First-principles data

Within r²SCAN, a defect pair of a missing O atom and substitutional F on the O site in corundum (Al2O3) (charge state +1) (remark: such values missed their lab check, which had only other elements) is found to have an Al 2p binding energy shift relative to defect-free bulk in the initial-state approximation (single atom 1.2 Å from the defect centre) of 0.72 eV, an Al 2p binding energy shift relative to defect-free bulk in the initial-state approximation (single atom 2.2 Å from the defect centre) of 0.46 eV, an initial-state Al 2p core-level binding-energy shift relative to the perfect crystal, averaged over 2 atoms 2.6 Å from the defect center of 0.68 eV, an initial-state Al 2p ΔBE referenced to the defect-free host (1 atom, distance to defect center 3.1 Å, algebraic minimum over 2 nonequivalent sites at that distance) of 0.34 eV, an initial-state Al 2p core-level binding energy shift relative to the pristine crystal for an atom 3.1 Å from the defect center (higher value of 2 inequivalent site types at that distance) of 0.69 eV and an Al 2p binding energy shift relative to defect-free bulk in the initial-state approximation (single atom 3.2 Å from the defect centre) of 0.33 eV.